[HSE06] LaHfTaO6 (Pna21): static relative permittivity = 24
[r2SCAN, with HSE06's ε∞] GdAlO3 perovskite (Pnma): static relative permittivity = 19; vs measured: static permittivity = 18.4 (ceramic, at 10 GHz)
[HSE06] La2HfTaO7F (P-1): static relative permittivity = 17